HSE06 gives a substitutional Co impurity at the In site in cubic In$_{3}$AlAs$_{4}$ in P$\bar{4}$3m (atomically ordered alloy) (remark: a further charge may be stable; this method missed its lab check) a highest stable charge state of 0.00 e and a minimum stable charge state of -1 e.

r2SCAN with HSE06 band edges gives a substitutional Ru impurity at the Zr site in m-ZrO$_{2}$ (remark: a charge may not be stable; the carriers may be the host's own; a further charge may be stable) a highest stable charge state of 4 e.

r2SCAN+rVV10 with HSE06 band edges predicts that a substitutional Ni impurity at the Ge site in orthorhombic GeSe (remark: this method missed its lab check) has a highest stable charge state of 0.00 e and a minimum stable charge state of -2 e.

r2SCAN with HSE06 band edges predicts that a substitutional Mn impurity at the Y site in bixbyite Y$_{2}$O$_{3}$ (substitutional site 8a, coordination number 6 with O ligands, mean bond length at the site 2.28 Å) (remark: a further charge may be stable; this method missed its lab check) has a highest stable charge state of 1 e and a minimum stable charge state of -1 e.

HSE06 gives a substitutional Sc impurity at the Zn site in ZnO (remark: a further charge may be stable; this method missed its lab check) a highest stable charge state of 1 e and a minimum stable charge state of 0.00 e.

r2SCAN+rVV10 with HSE06 band edges gives a substitutional Co impurity at the Zn site in ZnTe (remark: this method missed its lab check) a highest stable charge state of 0.00 e and a minimum stable charge state of -1 e.

DD-RSH-CAM predicts that Sn on Ga's site in α-Ga2O3 in R-3c (remark: this method missed its lab check) has a highest stable charge state of 1 e and a minimum stable charge state of 0.00 e.

r2SCAN with HSE06 band edges gives an interstitial Al atom in alpha-TeO$_{2}$ (remark: a lower state may be missing; a further charge may be stable) a highest stable charge state of 3 e and a minimum stable charge state of 1 e.

HSE06 predicts that a substitutional Pd impurity at the Ge site in tetragonal GeSi$_{3}$ in P$\bar{4}$m2 (atomically ordered alloy) (remark: this method missed its lab check) has a highest stable charge state of 1 e.

dielectric-dependent range-separated hybrid r2SCAN predicts that substitutional As on the S site in freestanding 1T-SnS$_{2}$ monolayer (remark: a further charge may be stable; a charge is only barely stable) has a most positive stable charge state of 2 e and a lowest stable charge state of -1 e.

DD-RSH-CAM predicts that a substitutional Bi impurity at the Zr site in orthorhombic HfZrO$_{4}$ in Cmmm (remark: this method missed its lab check) has a highest stable charge state of 1 e and a minimum stable charge state of -1 e.

r2SCAN+rVV10 with HSE06 band edges gives a substitutional Ge impurity at the Sb site in AlSb (remark: this method missed its lab check) a highest stable charge state of 0.00 e and a minimum stable charge state of -1 e.